Benchmark for cubic CaTiO3 (Pm-3m)

Lattice constant a: calculated: DFT (r2SCAN) 3.852 Å; HSE06+D3 3.811 Å; PBE+D3 3.856 Å; optB86b-vdW 3.857 Å; DFT-PBE 3.882 Å; PBE0 3.842 Å; DFT (LDA) 3.808 Å; optB88-vdW 3.866 Å; hybrid DFT (HSE06) 3.842 Å; DFT-PBEsol 3.844 Å; revPBE+D3 3.857 Å; BLYP 3.913 Å; vdW-DF-cx 3.848 Å; RPBE 3.916 Å | measured: 3.81 Å (E2_1 (perovskite type), listed as cubic, diffraction); 3.897 Å (cubic perovskite); 3.85 Å (cubic perovskite, pseudocubic)